First-principles data

the gas-phase dissociative electron attachment e⁻ + ZnEt(iPr) → Zn(iPr)⁻ + C2H5 was studied in r2SCAN-D4//ωB97X-D3(BJ) (remark: not checked against measurements), where its Eth (thermochemical, 0 K) equals 1.77 eV.
Within r2SCAN-D4//ωB97X-D3(BJ), the gas-phase dissociative ionization e⁻ + EtC≡CEt → CH3CH2CCCH2CH2 + H⁺ + 2 e⁻ (parent molecule: 3-hexyne) is found to have an Eth (thermochemical, 0 K) of 17.70 eV.